Calculations on the etch step (*Ge)2(*GeCl)SiCl + Cl2(g) → (*Ge)(*GeCl)SiCl2 + *GeCl (Cl2 breaking the Si-Ge back bond; Ge in place of three of the site's Si neighbours) on dimerized Si(100)-(2×1) with one terminal Si-Cl bond per dimer atom (simulation box with 1.18 nm² in-plane area) with r²SCAN+rVV10 (remark: its k-points omit Γ, so the gap may be too wide) yield an energy of the highest occupied state of the initial slab, referenced to vacuum of -6.22 eV, a slab LUMO energy vs. vacuum before the reaction step of -4.70 eV, a highest occupied energy level of the slab relative to vacuum after the reaction step and removal of any gaseous product of -6.26 eV and a position of the slab's lowest empty electronic level after the step and loss of any gaseous product (vacuum level set to zero) of -4.68 eV.

Calculations on the reaction La-O-H* + Zr(NMe2)4 → La-O-Zr(NMe2)3* + HNMe2 (next cycle's ligand exchange; following O-H* + LaCp3 → O-La(C5H5)2* + CpH and then O-La(C5H5)2* + H2O → O-La(C5H5)(OH)* + CpH and then O-La(C5H5)(OH)* + H2O → O-La(OH)2* + CpH; the grafted La is bonded to two O and two OH of the surface) on α-cristobalite SiO2(101) with 4.9 single silanols per nm² (1.63 nm² cell) with r²SCAN+rVV10 (remark: the starting surface has a lower form) yield a highest occupied level of the slab relative to the vacuum level after the reaction and removal of any gaseous product of -4.75 eV, a position of the reacted slab's lowest empty electronic state relative to E_vac after release of any product gas of -0.97 eV and a shift in the cell's dipole toward the vacuum after the step and purge of any gaseous product, referenced to the pre-step surface of 0.54 e Å.